Q: What does optB86b-vdW give for La2AlPtGe2 (Pc)?
A: The density of states within about 0.4 eV of the Fermi energy is 0.612 states/eV per atom.